Calculated properties

As measured, Si0.5Ge0.5 (alloy, amorphous) has an optical gap of 1.43 eV (film, hydrogenated a-Si,Ge:H, about 50 at.% Ge, magnetron sputtered, Tauc plot).
Task: estimate the HSE06 result for GeSi (R3m) (+2.4% biaxial strain in the (0001) plane ({111} of the parent cubic lattice)).
Answer: computed widest gap in the density of states around EF 0.676 eV and computed electronic gap between occupied and empty levels 0.676 eV

Task: estimate the PBE result for N substituting for O (site 1 of 3) in PbTiO3 (Pmm2) (under +0.75% of biaxial strain in the (100) plane, 1 in 18).
Answer: net spin magnetic moment per cell 0.957 μ_B and highest spin magnetic moment among all atomic sites 0.349 μ_B